## NbZrO4F [P2221, #17]
r2SCAN results
mean phonon frequency (Zr): 223 cm-1
mean phonon frequency (Nb): 260 cm-1
mean phonon frequency (O): 429 cm-1
mean phonon frequency (F): 276 cm-1

## NdSBr [P21/c, #14]
r2SCAN+rVV10 results
mean phonon frequency (Nd): 113 cm-1
mean phonon frequency (S): 238 cm-1
mean phonon frequency (Br): 98 cm-1

## 12R-Ru3ZrBa4O12
r2SCAN results
mean phonon frequency (Ba): 92 cm-1
mean phonon frequency (Zr): 225 cm-1
mean phonon frequency (Ru): 263 cm-1
mean phonon frequency (O): 388 cm-1

## Ca3GeN [Pm-3m, #221]
r2SCAN results
mean phonon frequency (Ca): 174 cm-1
mean phonon frequency (Ge): 93 cm-1
mean phonon frequency (N): 372 cm-1

## FeMo2O10 [P-1, #2]
r2SCAN+rVV10 results
mean phonon frequency: 386 cm-1
Debye temperature of the mean phonon frequency: 740 K
widest phonon gap: 541 cm-1
zero point energy: 71.7 meV/atom
isochoric specific heat at 298 K: 0.595 J/(g K)

## WTaCa2O6 [R3, #146]
r2SCAN+U results
mean phonon frequency (Ca): 197 cm-1
mean phonon frequency (Ta): 184 cm-1
mean phonon frequency (W): 170 cm-1
mean phonon frequency (O): 421 cm-1

## inverse spinel zinc orthostannate [P4122, #91]
r2SCAN results
mean phonon frequency (Zn): 179 cm-1
mean phonon frequency (Sn): 212 cm-1
mean phonon frequency (O): 447 cm-1

## V2CaO4 [Fddd, #70]
r2SCAN+U results
mean phonon frequency (Ca): 248 cm-1
mean phonon frequency (V): 285 cm-1
mean phonon frequency (O): 437 cm-1

## LiFe5O8 [P4332]
r2SCAN+U results
mean phonon frequency (Li): 352 cm-1
mean phonon frequency (Fe): 259 cm-1
mean phonon frequency (O): 439 cm-1

## VCrSrO5 [C2/c, #15]
r2SCAN+U results
mean phonon frequency (Sr): 136 cm-1
mean phonon frequency (Cr): 288 cm-1
mean phonon frequency (V): 421 cm-1
mean phonon frequency (O): 436 cm-1

## Gd2TeS2 [P-3m1, #164]
r2SCAN+rVV10 results
mean phonon frequency (Gd): 101 cm-1
mean phonon frequency (Te): 92 cm-1
mean phonon frequency (S): 244 cm-1

## SrMoO3 [P21/m]
r2SCAN+U results
mean phonon frequency (Sr): 125 cm-1
mean phonon frequency (Mo): 253 cm-1
mean phonon frequency (O): 397 cm-1